DFT results

Formula & Space group & Method & Result \\
\hline
SrIr2Si2 & Fddd, orthorhombic & r2SCAN & worst-axis ρ_0λ 66.6 ×10⁻¹⁶ Ω m² \\
SrZn2Br6 & C2/c, monoclinic & r2SCAN+rVV10 shifted to the HSE06 gap & long-wavelength index of refraction 1.82; ion-clamped dielectric constant 3.30; index of refraction at 589 nm 1.86; double refraction at long wavelengths 0.029; birefringence at 589 nm 0.032; constringence 31 \\
Cs4NpBr7 & C2/m, monoclinic & r2SCAN+U & cell volume per atom 45.8 A^3/atom \\
C4H6N8O4 & Fdd2, orthorhombic & r2SCAN+rVV10 & calculated lowest direct bandgap 3.50 eV \\